ZrV2B2 (space group I4/mmm) by GGA-PBEsol → mean atomic volume 11 Å³ per atom
RbKAuP (space group Ama2) by MACE-MPA-0 (machine-learned potential) (remark: doubtful: it relaxed to a cell whose proportions differ from the given one's by over 8%) → mean atomic volume 31 Å³ per atom